Relaxed structures from a DFT study of an O vacancy near the interface of amorphous HfO2 on monolayer WSe2

They can include metastable forms and reference structures, such as a clean host or a free molecule. Learned potentials proposed many of the starting structures, and made any amorphous part.

A periodic cell (H8Hf50O103Se32W16, charge +2), relaxed in HSE06+D3(BJ):
209
Lattice="13.1978 0 0 0 11.4296 0 0 0 20.1295" pbc="T T T"
Se 8.652 0.744 1.57
Se 11.948 0.744 1.614
Se 5.301 0.765 1.633
Se 0.379 3.597 1.622
Se 3.636 3.573 1.645
Se 6.964 3.588 1.559
Se 10.313 3.585 1.575
Se 2.014 6.471 1.644
Se 5.264 6.452 1.595
Se 8.631 6.477 1.561
Se 11.948 6.46 1.601
Se 0.387 9.319 1.638
Se 6.987 9.344 1.592
Se 10.306 9.329 1.592
Se 2.013 0.74 1.653
Se 3.627 9.357 1.652
W 8.641 2.654 3.209
W 6.973 5.506 3.189
W 10.282 5.5 3.213
W 5.317 8.389 3.221
W 8.639 8.381 3.22
W 7 11.245 3.235
W 10.283 11.225 3.25
W 2.004 2.637 3.304
W 11.922 2.649 3.268
W 5.328 2.675 3.263
W 0.362 5.507 3.272
W 3.644 5.491 3.27
W 2.025 8.369 3.305
W 11.921 8.36 3.267
W 0.376 11.219 3.297
W 3.667 11.234 3.308
Se 5.333 6.471 4.833
Se 8.619 6.454 4.834
Se 11.91 0.744 4.924
Se 5.375 0.775 4.921
Se 8.638 0.768 4.889
Se 0.343 3.616 4.934
Se 3.661 3.596 4.926
Se 7.019 3.629 4.854
Se 10.256 3.616 4.888
Se 2.002 6.449 4.927
Se 11.894 6.45 4.911
Se 0.36 9.31 4.949
Se 3.707 9.311 4.931
Se 6.984 9.326 4.872
Se 10.262 9.318 4.906
Se 2.016 0.737 4.965
H 5.872 6.447 6.988
H 2.83 5.546 7.145
H 8.253 6.949 7.243
O 5.434 3.44 7.267
H 12.26 11.36 7.53
O 1.137 2.302 7.661
O 3.5 5.946 7.706
O 11.153 2.277 7.841
O 6.143 6.164 7.872
O 8.204 7.633 7.92
Hf 6.022 1.714 7.997
O 2.847 9.462 7.982
O 4.076 0.976 8.175
O 12.668 11.042 8.341
O 7.969 1.375 8.403
Hf 12.781 3.284 8.419
O 13.123 5.176 8.415
O 1.033 7.766 8.52
Hf 5.038 4.633 8.783
O 10.618 6.278 8.924
Hf 1.01 9.752 8.887
O 6.059 11.176 8.923
Hf 2.505 1.959 8.989
Hf 3.092 7.523 8.96
O 11.717 8.668 8.957
O 5.014 8.621 9.059
Hf 9.762 8.058 9.222
Hf 4.151 10.512 9.207
O 9.803 11.16 9.153
Hf 9.941 1.937 9.329
O 3.241 3.827 9.376
Hf 12.635 6.792 9.466
Hf 6.633 7.417 9.459
O 8.807 3.647 9.594
O 2.197 11.412 9.569
O 5.809 2.795 9.678
O 7.964 9.078 9.807
Hf 7.839 11.161 9.805
O 0.812 2.916 10.121
O 11.375 3.507 10.139
O 4.454 6.407 10.056
Hf 11.473 10.553 10.151
O 6.513 5.271 10.254
O 2.439 9.016 10.407
Hf 9.931 5.089 10.548
O 1.886 6.266 10.539
O 8.806 6.915 10.676
O 0.198 10.48 10.701
O 11.418 1.06 10.771
O 8.41 1.322 11
Hf 7.284 3.264 10.992
O 10.284 9.12 11.022
O 3.035 1.816 11.134
Hf 2.194 4.378 11.083
O 13.145 7.931 11.16
O 11.597 6.005 11.254
O 4.266 10.749 11.316
Hf 12.635 2.535 11.631
O 6.374 7.801 11.555
O 7.088 10.421 11.681
Hf 1.868 11.206 11.684
Hf 5.238 6.047 11.924
Hf 1.822 7.833 11.982
O 8.762 4.345 12.071
Hf 8.456 8.682 12.068
O 6.341 1.853 12.272
O 3.675 4.782 12.323
Hf 4.441 1.26 12.429
O 0.736 4.215 12.449
O 3.853 7.791 12.472
O 0.674 1.201 12.634
O 6.202 4.359 12.613
Hf 11.858 7.414 12.7
Hf 5.294 9.324 12.655
O 11.426 3.203 12.965
O 1.534 9.62 12.963
O 9.19 10.421 13.123
Hf 7.662 0.414 13.152
O 9.878 7.776 13.339
O 2.972 0.25 13.375
O 0.654 7.121 13.535
O 12.051 9.29 13.593
O 5.595 11.246 13.61
O 7.093 8.77 13.732
O 8.574 2.167 13.751
O 3.7 2.549 13.908
Hf 7.805 4.15 13.908
O 5.208 6.294 14.136
O 11.699 5.956 14.166
O 7.986 6.124 14.23
Hf 1.883 1.624 14.449
Hf 10.462 2.434 14.378
Hf 0.497 5.175 14.414
Hf 4.383 4.348 14.458
O 2.621 5.539 14.659
O 4.713 9.015 14.676
Hf 10.421 9.888 14.671
O 10.797 0.52 14.826
Hf 0.537 9.558 14.777
O 0.593 3.163 14.877
O 6.271 3.784 15.142
O 9.509 4.124 15.14
Hf 9.886 6.333 15.118
O 7.603 0.039 15.17
Hf 6.723 7.481 15.236
Hf 3.49 7.298 15.322
O 1.322 11.316 15.371
Hf 5.598 10.745 15.6
O 10.277 8.196 15.848
O 1.836 8.433 15.78
O 12.16 10.124 15.97
O 11.478 2.591 16.154
O 2.287 2.11 16.448
O 0.111 5.207 16.404
O 4.238 4.008 16.523
O 5.198 7.106 16.475
O 8.146 6.83 16.569
O 6.63 9.359 16.648
O 9.73 10.564 16.736
O 6.025 1.089 16.759
O 10.56 5.535 16.834
O 3.978 11.062 16.831
Hf 11.472 0.453 16.914
Hf 0.195 3.178 17.021
Hf 8.244 0.679 17.052
O 8.109 2.769 17.051
O 2.945 6.626 17.125
Hf 6.203 3.42 17.171
Hf 1.953 0.109 17.398
Hf 10.073 3.614 17.365
O 12.628 7.885 17.394
O 0.091 1.107 17.53
Hf 10.764 8.811 17.732
O 9.998 1.472 17.851
Hf 1.556 7.905 17.944
Hf 3.193 3.122 18.081
O 6.435 5.138 18.102
Hf 12.249 5.992 18.149
O 11.873 3.918 18.327
Hf 4.764 6.453 18.307
O 1.421 9.891 18.275
Hf 5.013 0.521 18.481
O 1.389 3.628 18.495
Hf 8.377 6.626 18.498
O 8.803 8.676 18.605
O 11.654 10.483 18.596
O 7.318 0 18.651
O 5.167 2.595 18.703
Hf 6.91 9.417 18.656
O 3.064 1.132 18.774
O 10.563 7.036 18.801
H 12.588 10.372 18.832
O 9.035 4.64 18.93
O 6.516 7.461 19.017
O 3.534 7.998 19.042
O 3.582 4.968 19.141
O 0.757 6.502 19.064
O 5.129 10.127 19.234
H 2.673 5.294 19.274
H 3.946 8.855 19.28
H 8.382 4.125 19.417

A periodic cell (H8Hf50O103Se32W16, charge +1, net moment 1 μB), relaxed in HSE06+D3(BJ):
209
Lattice="13.1978 0 0 0 11.4296 0 0 0 20.1295" pbc="T T T"
Se 7.011 3.502 1.548
Se 8.681 6.388 1.541
Se 2.052 0.643 1.626
Se 5.347 0.678 1.607
Se 8.694 0.656 1.553
Se 11.988 0.653 1.59
Se 0.422 3.504 1.594
Se 3.686 3.482 1.614
Se 10.354 3.499 1.562
Se 2.056 6.373 1.617
Se 5.319 6.365 1.57
Se 11.995 6.353 1.59
Se 0.424 9.227 1.599
Se 10.347 9.241 1.571
Se 3.677 9.268 1.618
Se 7.035 9.255 1.564
W 5.372 2.583 3.242
W 8.685 2.562 3.197
W 11.97 2.554 3.244
W 3.695 5.401 3.239
W 7.022 5.421 3.176
W 10.326 5.41 3.204
W 5.361 8.3 3.195
W 8.683 8.29 3.2
W 11.971 8.264 3.235
W 10.327 11.138 3.231
W 7.04 11.155 3.215
W 2.049 2.545 3.271
W 0.409 5.405 3.254
W 2.066 8.281 3.264
W 0.412 11.122 3.272
W 3.713 11.143 3.278
Se 7.058 3.538 4.839
Se 5.375 6.384 4.81
Se 8.665 6.37 4.827
Se 7.024 9.236 4.848
Se 2.058 0.645 4.933
Se 5.409 0.683 4.901
Se 8.679 0.674 4.873
Se 11.954 0.656 4.905
Se 0.397 3.513 4.912
Se 3.703 3.506 4.898
Se 10.308 3.518 4.875
Se 2.049 6.364 4.891
Se 11.946 6.361 4.893
Se 0.406 9.21 4.913
Se 3.74 9.22 4.903
Se 10.316 9.226 4.88
H 2.942 5.7 6.987
H 5.865 6.579 7.004
H 8.446 7.052 7.238
O 5.472 3.395 7.296
H 0.361 0.384 7.439
O 0.165 10.882 7.599
O 3.524 5.991 7.696
O 1.017 2.171 7.76
O 6.143 6.257 7.872
O 8.373 7.707 7.942
Hf 6.015 1.686 8.113
O 2.913 9.367 8.052
O 11.174 2.164 8.155
O 4.065 0.95 8.283
O 13.088 5.132 8.438
O 7.999 1.309 8.518
O 1.025 7.732 8.471
Hf 12.776 3.247 8.614
Hf 4.993 4.674 8.725
O 11.895 8.676 8.878
O 10.68 6.38 9.026
Hf 2.992 7.541 8.994
Hf 0.676 9.712 9.026
O 6.048 11.102 8.951
Hf 2.444 1.879 9.06
Hf 9.976 8.224 9.241
O 3.22 3.738 9.282
O 5.022 8.48 9.29
Hf 4.091 10.436 9.254
Hf 6.82 7.441 9.444
Hf 12.735 6.771 9.517
Hf 9.998 1.947 9.669
O 5.818 2.855 9.731
O 8.835 3.686 9.674
O 2.09 11.351 9.65
O 8.104 9.143 9.841
O 9.942 11.147 9.813
Hf 7.834 11.179 9.875
O 6.418 5.448 10.164
O 3.987 6.044 10.213
O 0.816 2.941 10.257
O 11.392 3.6 10.354
O 2.335 9.015 10.448
Hf 9.933 5.184 10.604
O 1.546 6.316 10.578
O 8.73 6.947 10.672
O 13.078 10.764 10.763
Hf 7.281 3.329 11.034
Hf 2.314 4.51 10.984
O 8.296 1.408 11.106
O 3.008 1.761 11.151
O 13.079 8.129 11.151
O 10.416 8.819 11.185
O 4.298 10.738 11.341
O 11.195 1.352 11.369
O 11.586 6.077 11.392
Hf 11.18 10.783 11.452
O 6.361 7.82 11.564
O 7.08 10.456 11.697
Hf 1.702 11.342 11.711
Hf 5.176 6.067 11.884
Hf 12.641 2.879 11.968
Hf 1.717 7.897 12.018
O 8.879 4.346 12.133
Hf 8.392 8.674 12.059
O 6.292 1.959 12.368
O 0.901 4.373 12.439
O 3.732 4.659 12.376
O 3.781 7.824 12.448
Hf 4.409 1.261 12.459
O 6.348 4.492 12.503
Hf 5.258 9.362 12.593
O 0.644 1.351 12.743
Hf 11.695 7.638 12.654
O 9.384 10.649 12.834
O 1.4 9.716 12.943
Hf 7.659 0.536 13.108
O 2.922 0.252 13.363
O 11.873 9.693 13.366
O 11.858 3.894 13.501
O 9.752 8.06 13.511
O 0.47 7.333 13.603
O 5.604 11.292 13.606
O 7.112 8.9 13.706
O 8.606 2.255 13.784
Hf 7.832 4.229 13.929
O 3.716 2.521 13.978
O 7.969 6.233 14.098
O 5.163 6.307 14.055
O 11.53 6.308 14.235
Hf 10.563 2.515 14.297
Hf 0.169 5.201 14.295
Hf 1.901 1.634 14.502
Hf 4.239 4.401 14.467
O 2.579 5.639 14.594
O 4.737 9.017 14.619
Hf 0.442 9.567 14.749
Hf 10.227 10.005 14.752
O 10.668 0.609 14.895
O 0.771 3.26 14.93
O 6.208 3.892 15.073
O 9.576 4.306 15.143
Hf 6.603 7.516 15.1
O 7.761 11.376 15.086
Hf 9.755 6.489 15.176
Hf 3.412 7.342 15.265
O 1.275 11.3 15.385
Hf 5.628 10.729 15.556
O 1.867 8.578 15.748
O 10.178 8.318 15.947
O 12.041 10.161 15.873
O 11.516 2.635 16.115
O 13.127 5.241 16.308
O 7.933 6.853 16.435
O 5.122 7.106 16.393
O 2.345 2.066 16.491
O 4.194 4.029 16.547
O 6.074 1.085 16.647
O 6.639 9.345 16.591
O 9.71 10.643 16.832
O 4.011 11.048 16.796
Hf 11.452 0.529 16.918
O 8.094 2.835 16.915
Hf 8.274 0.746 16.973
Hf 0.2 3.252 16.973
Hf 6.178 3.424 17.075
O 10.146 5.799 17.12
O 2.873 6.652 17.075
O 12.703 7.907 17.197
Hf 10.05 3.689 17.279
Hf 1.954 0.124 17.391
O 0.096 1.159 17.506
O 9.989 1.586 17.843
Hf 10.841 8.813 17.799
Hf 1.543 7.98 17.882
O 6.445 5.152 18.017
Hf 3.202 3.104 18.108
O 11.837 4.026 18.237
Hf 12.297 6.079 18.159
Hf 4.693 6.485 18.225
Hf 8.2 6.442 18.319
O 1.383 9.941 18.308
Hf 5.061 0.487 18.417
O 1.399 3.694 18.449
O 8.818 8.432 18.533
O 5.213 2.567 18.632
Hf 7.002 9.381 18.576
O 11.697 10.545 18.567
O 7.349 11.42 18.552
O 3.113 1.1 18.78
H 12.623 10.459 18.843
O 8.966 4.549 18.943
O 6.434 7.458 18.915
O 0.792 6.571 19.028
O 3.546 8.052 18.958
O 3.596 4.977 19.132
O 11.034 7.303 19.063
H 4.011 8.884 19.2
O 5.216 10.102 19.178
H 2.685 5.291 19.274
H 8.421 4 19.515

A periodic cell (H8Hf50O103Se32W16), relaxed in HSE06+D3(BJ):
209
Lattice="13.1978 0 0 0 11.4296 0 0 0 20.1295" pbc="T T T"
Se 6.975 3.54 1.549
Se 8.646 6.427 1.544
Se 2.018 0.681 1.634
Se 5.312 0.713 1.616
Se 8.661 0.691 1.559
Se 11.957 0.694 1.602
Se 0.389 3.541 1.595
Se 3.652 3.519 1.621
Se 10.324 3.538 1.561
Se 2.019 6.415 1.61
Se 5.284 6.404 1.577
Se 11.955 6.406 1.575
Se 0.389 9.268 1.605
Se 3.641 9.303 1.626
Se 6.999 9.29 1.578
Se 10.311 9.278 1.581
W 5.338 2.622 3.247
W 8.652 2.603 3.196
W 0.37 5.45 3.246
W 3.656 5.44 3.241
W 6.988 5.459 3.179
W 10.294 5.452 3.201
W 5.324 8.336 3.207
W 8.648 8.326 3.21
W 11.937 8.303 3.241
W 7.007 11.192 3.223
W 10.295 11.178 3.238
W 2.015 2.584 3.277
W 11.936 2.596 3.251
W 2.029 8.317 3.27
W 0.38 11.161 3.283
W 3.676 11.179 3.287
Se 7.027 3.577 4.841
Se 5.339 6.416 4.819
Se 8.633 6.404 4.832
Se 2.025 0.685 4.943
Se 5.374 0.722 4.907
Se 8.647 0.718 4.877
Se 11.922 0.698 4.916
Se 3.669 3.548 4.904
Se 0.364 3.56 4.914
Se 10.271 3.564 4.872
Se 2.011 6.398 4.895
Se 11.912 6.398 4.893
Se 0.371 9.247 4.923
Se 3.7 9.256 4.915
Se 6.99 9.273 4.859
Se 10.282 9.265 4.888
H 5.818 6.664 7.05
H 2.825 5.703 7.182
O 5.463 3.423 7.264
H 8.5 7.025 7.322
H 0.376 0.357 7.54
O 3.543 6.092 7.691
O 0.151 10.86 7.709
O 0.968 2.095 7.752
O 11.024 2.444 7.853
O 6.139 6.31 7.888
O 8.415 7.707 7.996
Hf 5.97 1.721 8.101
O 2.834 9.385 8.199
O 4.034 0.958 8.291
O 13.113 5.076 8.426
O 7.976 1.345 8.457
O 1.058 7.676 8.547
Hf 12.724 3.207 8.585
Hf 5.001 4.704 8.719
O 11.95 8.617 8.911
O 6.041 11.13 8.924
O 10.694 6.377 9.038
Hf 2.398 1.889 9.084
O 3.179 3.795 9.128
Hf 3.006 7.519 9.116
Hf 0.662 9.646 9.107
Hf 10.022 8.236 9.318
O 5.019 8.52 9.336
Hf 4.087 10.477 9.288
Hf 9.945 2.008 9.377
Hf 6.841 7.471 9.48
O 8.79 3.725 9.619
Hf 12.757 6.69 9.556
O 5.822 2.902 9.703
O 9.872 11.205 9.727
O 2.106 11.399 9.83
O 8.127 9.18 9.853
Hf 7.815 11.213 9.871
O 0.837 2.919 10.201
O 6.498 5.473 10.179
O 4.098 6.044 10.207
O 11.333 3.643 10.282
O 11.699 1.317 10.414
Hf 9.939 5.171 10.6
O 1.657 6.226 10.591
O 2.261 9.029 10.623
O 8.807 7.012 10.723
O 13.026 10.547 10.917
Hf 7.304 3.318 11.027
Hf 2.375 4.337 11.004
O 8.355 1.433 11.084
O 3.184 2.148 11.118
O 13.139 7.994 11.199
O 10.499 8.942 11.232
O 4.336 10.763 11.339
O 11.583 6.049 11.4
Hf 11.134 11.083 11.373
O 6.411 7.835 11.582
O 7.092 10.481 11.692
Hf 12.619 2.655 11.814
Hf 1.634 10.963 11.843
Hf 5.241 6.062 11.896
O 8.857 4.333 12.118
Hf 1.743 7.715 12.129
Hf 8.465 8.737 12.071
O 6.282 1.906 12.313
Hf 4.373 1.275 12.41
O 0.893 4.214 12.381
O 3.777 4.681 12.383
O 6.349 4.442 12.524
O 3.845 7.796 12.459
Hf 5.302 9.368 12.593
O 0.689 1.212 12.662
Hf 11.723 7.628 12.664
O 9.398 10.654 12.87
Hf 7.637 0.52 13.122
O 1.386 9.451 13.169
O 2.916 0.172 13.313
O 11.777 3.702 13.338
O 9.761 8.065 13.541
O 0.462 7.035 13.575
O 5.592 11.284 13.609
O 7.183 8.943 13.707
O 11.974 9.458 13.723
O 8.597 2.233 13.784
Hf 7.864 4.213 13.937
O 3.678 2.458 13.983
Hf 0.029 5.017 14.116
O 7.992 6.215 14.113
O 5.257 6.298 14.066
Hf 10.558 2.351 14.2
O 11.442 6.188 14.159
Hf 4.286 4.338 14.418
Hf 1.851 1.516 14.458
O 2.723 5.593 14.595
O 4.853 8.991 14.617
O 0.675 3.101 14.83
Hf 10.292 9.942 14.774
O 10.592 0.539 15.025
O 7.666 0.026 15.12
O 6.245 3.849 15.073
Hf 6.645 7.539 15.072
Hf 0.385 9.32 15.119
O 9.596 4.27 15.154
Hf 9.756 6.473 15.178
Hf 3.541 7.288 15.249
O 1.2 11.231 15.441
Hf 5.616 10.755 15.561
O 2.202 8.662 15.777
O 10.212 8.29 16
O 11.49 2.592 16.088
O 13.147 5.138 16.126
O 11.962 10.143 16.172
O 7.95 6.899 16.449
O 5.219 7.122 16.42
O 2.271 2.064 16.47
O 4.217 3.972 16.526
O 6.648 9.405 16.632
O 6.046 1.137 16.694
O 13.147 7.844 16.654
O 4.007 11.089 16.809
O 8.095 2.86 16.909
Hf 0.216 3.206 16.896
O 9.574 10.656 16.917
Hf 11.409 0.565 17.008
Hf 8.224 0.779 17.01
Hf 6.167 3.382 17.071
O 10.151 5.825 17.128
O 2.982 6.567 17.066
Hf 10.083 3.712 17.245
Hf 1.914 0.128 17.396
O 0.059 1.163 17.578
Hf 12.405 6.164 17.821
Hf 1.719 7.98 17.819
O 9.948 1.636 17.896
Hf 10.624 8.996 17.854
O 6.457 5.134 18.025
Hf 3.182 3.105 18.073
O 11.888 4.123 18.127
Hf 4.728 6.445 18.221
Hf 8.146 6.411 18.311
O 1.389 9.919 18.28
Hf 5.029 0.506 18.442
O 1.395 3.742 18.373
O 7.294 0.021 18.604
O 8.806 8.416 18.646
Hf 6.967 9.405 18.599
O 5.191 2.577 18.666
O 11.516 10.664 18.744
O 3.081 1.121 18.785
O 11.357 7.522 18.827
O 8.985 4.565 18.937
O 0.796 6.603 18.863
O 6.44 7.458 18.936
O 3.618 8.03 18.97
O 3.606 4.951 19.143
H 12.418 10.549 19.068
H 2.692 5.271 19.241
H 4.092 8.869 19.195
O 5.187 10.097 19.2
H 8.453 3.987 19.491
